Computed values

the gas-phase dissociation AlMePh⁻ → AlPh⁻ + CH3 by ωB97M-V//ωB97X-D3(BJ) (remark: not checked against measurements) => D(0 K) 2.83 eV
gas-phase reaction AlH2(NCO)⁻ → AlH(NCO)⁻ + H by ωB97M-V//ωB97X-D3(BJ) (remark: not checked against measurements) => D(0 K) 2.54 eV
gas-phase fragmentation reaction [GeH2(NH2)2]⁺ → [NH2]⁺ + GeH2(NH2) by ωB97M-V//ωB97X-D3(BJ) (remark: not checked against measurements) => D(0 K) 5.97 eV
dissociation of RuOI⁻ into RuO and I⁻ in the gas phase by ωB97M-V//ωB97X-D3(BJ) (remark: not checked against measurements) => D(0 K) 2.19 eV
the gas-phase dissociation Ta(NtBu)(OH)3⁻ → Ta(OH)3 + NtBu⁻ by ωB97M-V//ωB97X-D3(BJ) (remark: not checked against measurements; the ion is at best metastable) => D(0 K) 5.15 eV
reaction Ru(CO)(N2)⁺(g) → Ru(CO)⁺(g) + N2(g) by ωB97M-V//ωB97X-D3(BJ) (remark: not checked against measurements) => D(0 K) 0.90 eV
the gas-phase dissociation GeMe(NH2)⁻ → Ge(NH2) + CH3⁻ by ωB97M-V//ωB97X-D3(BJ) (remark: not checked against measurements; more diffuse functions might bind the anion more; the ion is at best metastable) => D(0 K) 2.60 eV
the gas-phase dissociation MgCl(OMe)⁺ → MgCl⁺ + OCH3 by ωB97M-V//ωB97X-D3(BJ) (remark: not checked against measurements) => D(0 K) 2.20 eV
gas-phase dissociation YMeCl2⁺ → YMeCl⁺ + Cl by ωB97M-V//ωB97X-D3(BJ) (remark: not checked against measurements) => D(0 K) 2.88 eV
gas-phase elimination of atomic chlorine from WCl5(NH2)⁺ yielding WCl4(NH2)⁺ by ωB97M-V//ωB97X-D3(BJ) (remark: not checked against measurements) => D(0 K) 0.76 eV
gas-phase dissociation SnCl(OMe)⁺ → SnCl⁺ + OCH3 by ωB97M-V//ωB97X-D3(BJ) (remark: not checked against measurements) => D(0 K) 1.24 eV
gas-phase elimination of atomic fluorine from WSF4⁺ yielding WSF3⁺ by ωB97M-V//ωB97X-D3(BJ) (remark: not checked against measurements) => D(0 K) 2.38 eV